DFT results

Formula; Symmetry; Method; Screening parameter μ [Å⁻¹]
orthorhombic SnLi2TeO6; Pnn2; a fit to the RPA's screening (on r2SCAN's bands); 1.43
orthorhombic perovskite ZrSrO3; Pnma; a fit to the RPA's screening (on r2SCAN's bands); 1.41